CrNbZrC in #187 by BEEF-vdW -> ΔE$_{f}$ -0.04 eV atom⁻¹
YbNiIn2 in Cmcm by GGA-PBEsol -> ΔE$_{f}$ -0.43 eV atom⁻¹
ordered Sn$_{0.0625}$Ge$_{0.875}$Si$_{0.0625}$ in #160 by r²SCAN -> ΔE$_{f}$ 0.03 eV atom⁻¹
Ta2MoFe in Fm-3m by GGA-PBEsol -> ΔE$_{f}$ -0.18 eV atom⁻¹
Ni$_{5}$Pd in #189 by SevenNet-0 (machine-learned potential) -> ΔE$_{f}$ 0.04 eV atom⁻¹
A15 AuZr$_{3}$ by LDA (remark: doubtful: it includes the strain energy of another functional's geometry) -> ΔE$_{f}$ -0.41 eV atom⁻¹
YCo2In in Pmma by AM05 (remark: doubtful: it includes the strain energy of another functional's geometry) -> ΔE$_{f}$ -0.23 eV atom⁻¹
Sc$_{5}$GaInSb$_{7}$ in #160 by r²SCAN -> ΔE$_{f}$ -0.50 eV atom⁻¹
AlAgPdHf in #111 by optB86b-vdW (remark: doubtful: it includes the strain energy of another functional's geometry) -> ΔE$_{f}$ -0.48 eV atom⁻¹
NiVGe in #187 by BEEF-vdW (remark: doubtful: it includes the strain energy of another functional's geometry) -> ΔE$_{f}$ -0.23 eV atom⁻¹
Ti4N5 in I4/m by optB88-vdW (remark: doubtful: it includes the strain energy of another functional's geometry) -> ΔE$_{f}$ -1.98 eV atom⁻¹
ordered HfGa$_{0.75}$Al$_{0.25}$ in #25 by GGA-PBEsol -> ΔE$_{f}$ -0.51 eV atom⁻¹